Computed values

rVV10 predicts that CaF2-type nickel disilicide has a density of states N(E) averaged over approximately EF ± 0.4 eV of 0.350 states/eV per atom.
HISS predicts that Ag6Cu5Al (space group Amm2, No. 38) has a density of states N(E) averaged over approximately EF ± 0.4 eV of 0.243 states/eV per atom.
HSE gives CrB-type strontium monogermanide a density of states N(E) averaged over approximately EF ± 0.4 eV of 0.284 states/eV per atom.
OFR2 predicts that Ta2NbTe4 (space group Pm, No. 6) has a density of states N(E) averaged over approximately EF ± 0.4 eV of 0.427 states/eV per atom.
GGA-PBEsol predicts that the neutral Va_Pd defect in BaPdSn (space group P2_13, No. 198) (24-atom cell) has a density of states N(E) averaged over approximately EF ± 0.4 eV of 0.435 states/eV per atom.
SG4 predicts that the neutral Pt_i defect in Pt5AlSn (space group P4/mmm, No. 123) (28-atom cell) has a density of states N(E) averaged over approximately EF ± 0.4 eV of 0.442 states/eV per atom.
r²SCAN+SOC predicts that a neutral Ti vacancy in TiCuSb (space group I4/mmm) (30-atom cell) has a density of states N(E) averaged over approximately EF ± 0.4 eV of 0.513 states/eV per atom.
HSE predicts that the Ga_In defect (14-fold site) in SrCaLa2In4 (space group R-3m, No. 166) (1 in 16) has a density of states N(E) averaged over approximately EF ± 0.4 eV of 0.542 states/eV per atom.